Calculated properties

DFT (r2SCAN) predicts that Ni4Sn3 (No. 6) has a G-modulus of 68 GPa and a modulus of elasticity in tension of 176 GPa.